Simulation summary

| crystal | symmetry | system | theory | remark | result |
|---|---|---|---|---|---|
| InScYN3 | P2/m, monoclinic | neutral vacancy on the Y sublattice (V_Y), 24-atom cell | DFT (LDA) | doubtful: the moment doesn't fit the electron count, so bands are partly filled on this k-mesh | net magnetic moment of the simulation cell (spin only) 1.195 Bohr magnetons; maximum atom-resolved spin moment 0.316 Bohr magnetons |
| MoIr3 | P63/mmc | Be substituting for Ir, 1 in 18 | DFT (r2SCAN) | - | length of lattice vector a 5.486 Å; unit-cell parameter c 4.372 Å; doped-site bond distance d_avg, averaged over the 12 nearest neighbours 2.706 Å; relative change in volume per atom -0.936 % |
| HfSb2 | I4/mcm | - | DFT (r2SCAN) | - | length of lattice vector a 6.811 Å; unit-cell parameter c 6.178 Å |
| PtY4Se2S | P2/m, monoclinic | neutral vacancy on the S sublattice (V_S), 32-atom cell | DFT (r2SCAN) | - | density of electronic states g(E) within roughly 0.4 eV on either side of the Fermi level 0.596 states/eV per atom |
| AgZn2AlS4 | I-42m | - | DFT (PBEsol) | - | volume 20 Å³/atom |
| Bi3PS3 | P21/m, monoclinic | - | mTASK | - | computed Eg^dir 0.892 eV |
| Zn2Rh4Sr3 | - | (001) film, about 8 Å thick (on the ordered crystal's own axes) | MS0 | - | density of electronic states g(E) within roughly 0.2 eV on either side of the Fermi level 0.956 states/eV per atom |
| Ti2Hf4CN5 | P1, triclinic | neutral C-on-N antisite defect (C_N) (site 3 of 5), 24-atom cell, from the pure elements | SCAN+rVV10 | doubtful: it includes the strain energy of another functional's geometry | ΔEf 1.5 eV |
| CsCl-type CoSi | - | - | PBEsol+DMFT | - | maximum PM-phase persistent d-shell moment 0.257 Bohr magnetons; largest instantaneous d-shell magnetic moment 1.311 Bohr magnetons |
| InNi2Lu2(100) slab | P4/mbm, tetragonal | 3.6 Å film | DFT (PBEsol) | - | surface energy σ 1.5 J/m² |
| BaSrTi2O6 | P4mm | - | vdW-DF-cx | - | effective mass of electrons 0.58 m0 |
| Ti2Hf3Ge3 | P63/mcm, hexagonal | Ga dopant on a Ge site (Ga_Ge), 1 in 12 | DFT (PBEsol) | - | substitution energy 0.6 eV |
| Sr3Bi2 | R-3 | As substituting for Bi, 1 in 12 | hybrid DFT (HSE06) | - | computed energy of the lowest unoccupied state relative to the highest occupied state 0.070 eV |
| K2CsHSe2O8 | Cm, monoclinic | - | DFT (PBEsol) | - | heat of formation -1.3 eV atom⁻¹ |
| NiLu | Pnma, orthorhombic | - | DFT (PBEsol) | - | volume 18 Å³/atom |
| W4Nb(110) slab | C2/m, monoclinic | 8.5 Å film | optB88-vdW | doubtful: it includes the strain energy of another functional's geometry | surface energy σ 3.6 J/m² |